Simulation summary

CAM-B3LYP predicts that MgSeO<sub>4</sub> (magnesium selenate) (Pmn2<sub>1</sub>) has a theoretical band gap E<sub>g</sub> of 8.7 eV.
PET-OMAD-S (machine-learned potential) predicts that TaNbSe (P4/nmm) (remark: doubtful: it includes the strain energy of another functional's geometry) has an excess enthalpy over a mechanical mixture of P4/nmm Ta<sub>2</sub>Se and P4/nmm Nb<sub>2</sub>Se of -25.29 meV per atom.
PET-MAD-S 1.6+D3(BJ) (machine-learned potential) gives BiRhBr<sub>6</sub> (C2) a mean atomic volume of 31 Å³ per atom.
PBEsol gives Hf<sub>2</sub>TiC<sub>2</sub> (R-3m) (remark: without LO-TO splitting) a top zone-centre optical mode of 620 cm-1.
optPBE-vdW gives WNi<sub>3</sub> (P6<sub>3</sub>/mmc) a ΔH<sub>f</sub> of 0.0 eV per atom.
r2SCAN predicts that RbKCaSnO<sub>4</sub> (P2/m) (-3% (001) biaxial strain) has a maximum first-shell bond length around rubidium of 2.862 Å and a (001) out-of-plane strain of 1.520 %.
r2SCAN gives Ba<sub>3</sub>CaTe<sub>4</sub> (Cmmm) an a of 9.768 Å, a unit cell dimension b of 13.81 Å, a c-axis length of 4.883 Å, a calculated density of 4.853 g/cm^3, a ⟨d<sub>NN</sub>⟩ of 3.395 Å and a shortest bond length from Ca to its first coordination sphere of 3.332 Å.
optB86b-vdW gives CdMg4S4Se (I-4m2) a mean atomic volume of 24 Å³ per atom.